DFT results

Formula & Space group & System & Method & Remark & net magnetic moment μ [μ_B/atom] \\
\hline
Ca1 O3 V1 & R3c & on the lattice of CaNbO3 & MS-PBEl & - & 0.20 \\
Al6 Fe1 Ga2 & P-62m & - & r2SCAN+SOC & - & 0.04 \\
CsCoO2 & P4/nmm & - & HISS & not the ground state & 1.00 \\
Ta3Ti2CN4 & P-6m2 & - & r2SCAN-L & - & 0.13 \\
Mg1 Mn2 Se2 Te1 & Imm2 & - & PBEsol+SOC & not the ground state & 1.67 \\
Fe2 Os1 Ru1 Si4 Sr2 & C222 & - & GGA-PBEsol & not the ground state & 0.19 \\
L10 MnPd & P4/mmm & - & HSEsol & - & 0.00 \\
Ni5 Sn1 & Cmmm & - & GGA-PBEsol & - & 0.11 \\
Co1 Ni3 Pd2 & P3m1 & - & LDA & - & 0.68 \\
1T-vanadium(IV) sulfide & - & +2.4% uniaxial strain along [11-20], other dimensions held & HSE06+D3(BJ) & - & 0.33 \\
TaRuFeZn & Imm2 & - & GGA-PBEsol & - & 0.17 \\
CoCuSn2 & I-4m2 & - & GGA-PBEsol & - & 0.21 \\
Ge1 Mo1 O2 & C2/m & on the lattice of MoSnO2 & rVV10 & - & 0.00 \\
Cr1 Hf2 N3 & Immm & -1.5% biaxial strain in the (001) plane & HSE & - & 0.46 \\
Co1 In1 Pt1 Sc1 & F-43m & - & rSCAN & - & 0.30 \\
Mn2CoZn & P4mm & - & WC & - & 1.66 \\
S8 Ta1 V2 W1 & Pmm2 & +2.4% biaxial strain in the (010) plane, other dimensions held & rVV10 & - & 0.16 \\
B2 Fe1 In1 O6 & R-3 & +2% uniaxial strain along [11-20] & r²SCAN & not the ground state & 0.50 \\
Cu1 Fe3 & I4/mmm & - & r²SCAN & - & 2.11 \\
iron orthoniobate (FeNbO4) & F222 & - & r2SCAN-L & - & 0.00 \\
VGaF6 & R-3 & +2.25% biaxial strain in the (0001) plane & HSE & - & 0.25 \\
Co3Si & Pm-3m & -0.75% biaxial strain in the (111) plane & TPSS & - & 0.76 \\
Mo1 S3 Te1 Ti1 & P3m1 & - & mBEEF & - & 0.02 \\
S5 Se5 V4 Zr1 & P3m1 & - & rVV10 & - & 0.26 \\